Computed values

Calculations on the initial uptake of MoF6 after the inhibitor butanethiol (100 Pa; a layer with a one-molecule gap in each cell wherever it stays) on bare (100)-oriented TiN relative to amorphous Si$_{3}$N$_{4}$ with surface group densities of 4.3 nm⁻² for NH$_{2}$ and 4.3 nm⁻² for NH (at 10 Pa precursor) with transition-state theory on r²SCAN+rVV10 (no better than guessing on published processes) (remark: this method missed its lab check on sticking probabilities; first steps on ideal surfaces, not a film's selectivity; one patch of a glass that a learned potential made; the slab has a lower form; this approach missed its lab check on selectivity; uptake on TiN(100) is rough) yield a log10 of the uptake rate on TiN(100) over that on Si3N4 (250 °C) of 0.2, a log10 of the uptake rate on TiN(100) over that on Si3N4 (400 °C) of 1.0 and a log10 of the uptake rate on TiN(100) over that on Si3N4 (550 °C) of 1.7.